Computed values

DFT (PBEsol) run on FePt3 in P4/mmm, no. 123, uniaxially strained by +1.6% along [001] finished: density of states within about 0.4 eV of the Fermi energy = 0.960 states/eV per atom, maximum atom-resolved spin moment = 3.228 μ_B, elastic strain energy = 2.227 meV atom⁻¹, uniaxial normal stress (compression negative) = 3.274 GPa; vs lab value: unstrained FePt3 (Cu3Au type, Pm-3m): ordered moment 3.3 μB (for Fe, atomically ordered, neutron diffraction)
PBE+D3(BJ) run on 1T-TiSe2 in P-3m1, no. 164 finished: lowest zone-centre optic mode frequency (negative when imaginary) = 140.4 cm^-1
SevenNet-0 (machine-learned potential) run on Ga5P2As2Sb in R3m, no. 160 finished: G_VRH = 24.79 GPa, Young's modulus (Voigt–Reuss–Hill average) = 65.12 GPa, C11 = 91.92 GPa, C12 = 40.87 GPa, C13 = 37.45 GPa, C33 = 108.2 GPa
DFT (LDA) run on CuCr2O3 in C2/m finished: net magnetic moment μ = 0.16 μ_B/atom
DFT (PBEsol) run on Al3GaN4 in Pm-3m, no. 221, +0.75% isotropic strain within the (001) plane finished: mass density = 4.954 g/cm^3, average nearest-neighbor distance = 2.035 Å, shortest bond length from N to its first coordination sphere = 2.035 Å, maximum distance from N to its first-shell neighbors = 2.063 Å, (001) out-of-plane strain = -0.598 %
DFT (PBEsol) run on Ga4Al2P3As3 in P3m1, no. 156, uniaxially strained by -1% along [11-20] finished: hole effective mass (harmonic mean over directions) = 0.223 m₀, elastic strain energy = 0.883 meV atom⁻¹, uniaxial normal stress (compression negative) = -1.247 GPa
HSE06@PBE run on MgZnGe2O6 in R3, no. 146, +4.5% isotropic strain within the (0001) plane finished: computed E_g^dir = 3.846 eV
DFT (PBE) run on TaVN2 in P3m1, no. 156, at p = 4.5 GPa finished: volume per atom = 11.7 Å³/atom
DFT (PBEsol) run on Ge3N4 in I-43d, no. 220 finished: G_VRH = 100.7 GPa, Young's modulus (Voigt–Reuss–Hill average) = 256.5 GPa, total energy with respect to the P63/m structure = 48.93 meV atom⁻¹; vs lab value: Ge3N4 (γ, spinel, Fd-3m): shear modulus 141 GPa (nanoindentation)
HSE06@PBE run on HfZrGe2O8 in I-4, no. 82 finished: computed E_gap = 5.79 eV
SevenNet-0 (machine-learned potential) run on Ge2BiGa3S8 in C222, no. 21 finished: E_f = -0.26 eV/atom
PBE+D3(BJ) run on In3GaSe4 in P3m1, no. 156, ε = +2.4% along [1-100], all other strain components zero finished: average nearest-neighbor distance = 2.624 Å, shortest bond length from In to its first coordination sphere = 2.633 Å, maximum distance from In to its first-shell neighbors = 2.797 Å
SevenNet-l3i5 (machine-learned potential) run on MoMn3O8 in P2/m, no. 10 finished: lowest zone-centre optic mode frequency (negative when imaginary) = 68.94 cm^-1
DFT (PBEsol) run on GeBi2S2Te2, isolated sheet finished: computed E_g^dir = 1.103 eV
DFT (LDA) run on V3GeSe8, isolated sheet, in-plane strain: +2.4%, biaxial finished: net magnetic moment μ = 0.00 μ_B/atom
DFT (PBE) run on Hf3ZrO8 in P-4m2, no. 115, +2% isotropic strain within the (110) plane finished: length of lattice vector a = 3.619 Å, c-axis lattice parameter = 10.69 Å, mass density = 8.952 g/cm^3, average nearest-neighbor distance = 2.066 Å, shortest bond length from Zr to its first coordination sphere = 2.074 Å, maximum distance from Zr to its first-shell neighbors = 2.074 Å
DFT (LDA) run on Sc2AlP3 in P-6m2, no. 187, at p = 10 GPa finished: density of states within about 0.2 eV of the Fermi energy = 0.196 states/eV per atom
MS2 run on NbTa2MoS8 in P-6m2, no. 187 (remark: doubtful: it includes the strain energy of another functional's geometry) finished: E_f = -1.02 eV/atom
DFT (PBE) run on Be2Si in Fm-3m, no. 225 finished: volume per atom = 12.3 Å³/atom
DFT (PBE) run on CdCuO2 in P3m1, no. 156 finished: volume per atom = 14.4 Å³/atom
DFT (PBE) run on YMnSi in P4/nmm, no. 129 finished: volume per atom = 18.4 Å³/atom
DFT (PBEsol) run on CaFe2ZrO6 in R32, no. 155 finished: E_f = -2.23 eV/atom
DFT (PBE) run on CaPbSn2O6 in P4mm, no. 99 finished: computed E_g^dir = 1.906 eV
PBE+D3(BJ) run on GeSnSe3Te in P3m1, no. 156 finished: volume per atom = 25.2 Å³/atom